## InGaZnO₄ (IGZO) (#10), V_Ga–V_O center, long-range-ordered alloy
hybrid DFT (HSE06) results
remark: v_Ga can rearrange into a lower defect
pair binding energy (positive if bound) for V_Ga′′′ + V_O•• -> (V_Ga-V_O)′: 3.10 eV

## MgAgAs-type GePtTi, N_Ge
hybrid DFT (HSE06) results
triple acceptor level (2−/3−) above Ev: 1.04 eV
triple acceptor level (2−/3−) below Ec: 0.59 eV

## AgGaS₅Zn₃ (#1), Si_Ga, 1a position with (x, y, z) = (0.51, 0.73, 0.2)
r²SCAN with HSE06 band edges results
unpaired-spin count for q = +1: 0.00
unpaired-spin count for q = 0: 1
unpaired-spin count for q = -1: 0.00

## C₃₀H₃₄Co₂N₄O₈ (#2)
r²SCAN+rVV10 results
vertical distance between the top and bottom atoms of a layer: 8.59 Å
interlayer distance in the bulk crystal: 6.17 Å
minimum interatomic separation between neighbouring layers: 2.17 Å

## sarcopside-type nickel(II) phosphate, (101) face, 2 O termination above P
r²SCAN+U results
local moment on the nickel atoms nearest the surface: 1.63 μ_B

## Na₃AsS₃ (sodium thioarsenite) (#198), N_S
r²SCAN with HSE06 band edges results
unpaired-spin count for q = +2: 1
unpaired-spin count for q = +1: 0.00
unpaired-spin count for q = 0: 1
unpaired-spin count for q = -1: 0.00

## rock-salt strontium telluride (#225), Li_Sr, in the growth regime where the defect forms most readily
r²SCAN+rVV10 with HSE06 band edges results
remark: further charges may be stable
defect formation energy ΔHD,q (q = +1, EF = EV): 1.75 eV
defect formation energy ΔHD,q (q = 0, EF = EV): 1.30 eV
defect formation energy ΔHD,q (q = -1, EF = EV): 1.61 eV

## argutite (germania), Si_Ge–V_Ge center
hybrid DFT (HSE06) results
remark: the host may rearrange around Si_Ge–v_Ge(0); Si_Ge–v_Ge can rearrange into a lower defect; v_Ge(0) can rearrange into a lower defect; the host may rearrange around v_Ge(0); v_Ge can rearrange into a lower defect
pair binding energy (positive if bound) for Si_Ge× + V_Ge× -> (Si_Ge-V_Ge)×: -0.06 eV

## Cu2HgSiSe4 (I-42m), (001) surface, ending in half a plane of Cu over 2 Se, from the bulk band edges
DFT (r2SCAN) results
electron affinity (EA): 4.55 eV

## Be₂O₁₀P₃Rb (#15), self-trapped hole (STH)
DFT (r2SCAN) results
EST: 0.96 eV
trap level above the valence band edge: 2.38 eV
distortion energy E_dist: 1.42 eV
hopping activation energy Ea: 0.23 eV

## CsCl-type CoFe, zirconium dissolved at low concentration
DFT (r2SCAN) results
remark: it replaces Fe; with a chemical potential of -0.43 eV for the replaced atom
impurity solution energy relative to its pure element: 0.44 eV

## YbIn3 (Pm-3m)
DFT (r2SCAN) results
ΔHf: -0.48 eV atom⁻¹